Within MGGAC, Sc2CoGa (P4/mmm) is found to have a density of states within about 0.2 eV of the Fermi level of 0.414 states/eV per atom, a mean Fermi velocity of 4.572 10⁵ m/s, a spin polarisation near the Fermi level of 9.95 % and a largest spin moment on one atom of 1.476 μB.
tetragonal PbGe3 (I-42d, tetragonal) (constrained to the SnGe3 lattice) was studied in DFT-r2SCAN, where its density of states within about 0.2 eV of the Fermi level equals 0.036 states/eV per atom.
GeSeTe (P21/m) was studied in DFT (LDA), where its density of states within about 0.2 eV of the Fermi level equals 0.125 states/eV per atom.
tetragonal Sc2RePt3Si4 (P-4m2, tetragonal) (constrained to the Y2RePt3Si4 lattice) was studied in MS0, where its density of states within about 0.2 eV of the Fermi level equals 0.393 states/eV per atom.